First-principles data

| Crystal | Symmetry | Case | Functional | Remark | Result | lab value |
|---|---|---|---|---|---|---|
| orthorhombic As1 Nb1 O4 | No. 65 | - | SevenNet-l3i5 (machine-learned potential) | - | lowest zone-center optical phonon frequency (negative if imaginary) -265.7 cm^-1 | - |
| rhombohedral K1 Li1 O6 Ta2 | No. 146 | -1.5% isotropic strain within the (0001) plane | DFT-PBEsol | - | lowest zone-center optical phonon frequency (negative if imaginary) 78.48 cm^-1; mean electronic dielectric constant ε$_∞$ 5.136; direction-averaged n(0) 2.266; signed birefringence (n$_ε$ − n$_ω$) 0.003 | - |
| monoclinic Ge2 Mg1 O6 Zn1 | No. 15 | - | SevenNet-l3i5 (machine-learned potential) | - | lowest zone-center optical phonon frequency (negative if imaginary) 86.04 cm^-1 | - |
| trigonal Eu1 N2 Si1 | No. 156 | - | PET-OMat-S (machine-learned potential) | - | lowest zone-center optical phonon frequency (negative if imaginary) 157.2 cm^-1 | - |
| trigonal Al1 Cu1 Pt1 | No. 156 | - | PET-OMat-S (machine-learned potential) | - | lowest zone-center optical phonon frequency (negative if imaginary) 87.02 cm^-1 | - |
| orthorhombic Ge1 Si7 | No. 25 | - | DFT (r2SCAN) | - | lowest zone-center optical phonon frequency (negative if imaginary) 116.2 cm^-1 | - |
| Sc2Ru3Fe3C2 | P-4m2 | - | PET-OMat-S (machine-learned potential) | - | lowest zone-center optical phonon frequency (negative if imaginary) 115.9 cm^-1 | - |
| hexagonal Ga1 In1 Se2 | No. 186 | - | r2SCAN+rVV10 | - | lowest zone-center optical phonon frequency (negative if imaginary) 17.96 cm^-1 | - |
| trigonal C3 Ge3 Si5 Sn1 | No. 156 | - | PET-MAD-S 1.6 (machine-learned potential) | - | lowest zone-center optical phonon frequency (negative if imaginary) 45.75 cm^-1 | - |
| TaNb3 | Fm-3m | - | DFT-PBEsol | - | lowest zone-center optical phonon frequency (negative if imaginary) 144.7 cm^-1 | - |
| monoclinic Ge1 Li4 Mg1 O4 | No. 12 | - | MACE-MPA-0 (machine-learned potential) | - | lowest zone-center optical phonon frequency (negative if imaginary) -212.0 cm^-1 | - |
| wurtzite CdS | P63mc | - | DFT (r2SCAN) | - | lowest zone-center optical phonon frequency (negative if imaginary) 42.32 cm^-1 | - |
| cubic C4 Si3 Sn1 | No. 215 | +1.6% strain along [111], no Poisson relaxation | DFT (LDA) | - | lowest zone-center optical phonon frequency (negative if imaginary) 221.1 cm^-1; mean electronic dielectric constant ε$_∞$ 7.894; direction-averaged n(0) 2.810 | - |
| Heusler MnRh$_2$Ge | No. 225 | - | DFT (r2SCAN) | - | lowest zone-center optical phonon frequency (negative if imaginary) 180.8 cm^-1 | - |
| CuAu-ordered GaAlAs$_2$ | - | +2% isotropic strain within the (001) plane | PET-OMat-S (machine-learned potential) | - | lowest zone-center optical phonon frequency (negative if imaginary) 87.09 cm^-1 | - |
| monoclinic Al1 In1 N8 Y6 | No. 12 | +0.75% uniaxial strain parallel to [100] | PET-OMAD-S (machine-learned potential) | - | lowest zone-center optical phonon frequency (negative if imaginary) -66.93 cm^-1 | - |
| 4H-ZnS | P63mc | +3.6% biaxial strain in the (0001) plane, other dimensions held | DFT-PBE | - | lowest zone-center optical phonon frequency (negative if imaginary) 59.95 cm^-1; mean electronic dielectric constant ε$_∞$ 5.979 | unstrained ZnS (phase not stated): electronic permittivity 5 |
| trigonal Cd1 Te4 Zn3 | No. 156 | +2.4% isotropic strain within the (0001) plane | DFT-PBEsol | - | lowest zone-center optical phonon frequency (negative if imaginary) 25.07 cm^-1 | - |
| trigonal Cd4 S1 Se1 Te2 | No. 156 | - | MACE-MPA-0 (machine-learned potential) | - | lowest zone-center optical phonon frequency (negative if imaginary) 23.21 cm^-1 | - |
| TaMo7N8 | P3m1 | - | MACE-MPA-0 (machine-learned potential) | - | lowest zone-center optical phonon frequency (negative if imaginary) 47.69 cm^-1 | - |
| wurtzite magnesium telluride | No. 186 | - | DFT-PBE | - | lowest zone-center optical phonon frequency (negative if imaginary) 39.49 cm^-1; mean electronic dielectric constant ε$_∞$ 5.539; direction-averaged n(0) 2.354; signed birefringence (n$_ε$ − n$_ω$) 0.025 | - |
| monoclinic Hf1 S1 Se1 | No. 12 | under an applied pressure of 1.5 GPa | PET-MAD-S 1.6+D3(BJ) (machine-learned potential) | - | lowest zone-center optical phonon frequency (negative if imaginary) 56.21 cm^-1 | - |
| monoclinic N8 Si5 Zr1 | No. 6 | - | PET-OMAD-S+D3(BJ) (machine-learned potential) | - | lowest zone-center optical phonon frequency (negative if imaginary) -32.44 cm^-1 | - |
| WMoS4 | P-6m2 | +1% uniaxial strain along [0001] | r2SCAN+D3(BJ) | - | lowest zone-center optical phonon frequency (negative if imaginary) 27.19 cm^-1 | - |
| trigonal C4 Si3 W1 | No. 156 | - | GFN1-xTB (tight binding) | - | lowest zone-center optical phonon frequency (negative if imaginary) 73.82 cm^-1 | - |
| 1T-platinum disulfide | - | - | rev-vdW-DF2 | - | lowest zone-center optical phonon frequency (negative if imaginary) 289.3 cm^-1 | - |
| SnS$_2$ (tin disulfide) | - | nanosheet | PBEsol+D3(BJ) | - | lowest zone-center optical phonon frequency (negative if imaginary) 200.2 cm^-1 | - |
| perovskite potassium nickel trifluoride | - | biaxially strained by +1.5% in the (001) plane, cell otherwise fixed | DFT (r2SCAN) | not the ground state | lowest zone-center optical phonon frequency (negative if imaginary) 129.4 cm^-1 | - |
| trigonal Cu2 Ir1 | No. 164 | biaxially strained by -4.5% in the (0001) plane, cell otherwise fixed | CHGNet 0.3.0 (machine-learned potential) | - | lowest zone-center optical phonon frequency (negative if imaginary) 68.05 cm^-1 | - |
| rhombohedral Ge3 Si7 | No. 160 | - | PET-OMat-S (machine-learned potential) | - | lowest zone-center optical phonon frequency (negative if imaginary) 62.38 cm^-1 | - |
| cubic MgZrF$_6$ (magnesium hexafluorozirconate) | No. 225 | under an applied pressure of 10 GPa | DFT-PBE | - | lowest zone-center optical phonon frequency (negative if imaginary) -115.9 cm^-1; mean electronic dielectric constant ε$_∞$ 2.042 | - |
| rhombohedral MgSiN$_2$ (magnesium silicon nitride) | No. 166 | - | DFT-PBE | - | lowest zone-center optical phonon frequency (negative if imaginary) 272.6 cm^-1; mean electronic dielectric constant ε$_∞$ 5.176 | - |